Simulation summary

crystal & space group & method & remark & energy of mixing from RuPtAl2 and RuNiAl2 in the P4/mmm structure [meV/atom] \\
\hline
Ru-Ni-Pt-Al compound Ru4Ni3PtAl8 & I4/mmm & r²SCAN-L & doubtful: it includes the strain energy of another functional's geometry & -0.855 \\